DFT results

a free-standing (111) film of 6 cation layers cut from cubic (fluorite, Fm-3m) CeO2, 1×2 cell, bare, doped with 2 La for Ce and 1 O vacancy per 102 Å² cell, dopants in the second cation layer by PBEsol on r²SCAN+rVV10 geometries (remark: the same calculation in r2SCAN+rVV10 missed its lab check) -> segregation energy E_seg relative to the centre of the film (negative if favourable) -0.187 eV per La
isolated slab of 6 cation layers cleaved from bulk rutile TiO2 (P42/mnm) along the (110) plane, p(2×1), clean surfaces, 1 La on Ti sites plus 1 H interstitial per 38 Å², dopants one cation layer below the surface by r²SCAN on r²SCAN+rVV10 geometries (remark: the same calculation in r2SCAN+rVV10 missed its lab check) -> segregation energy E_seg relative to the centre of the film (negative if favourable) -0.629 eV per La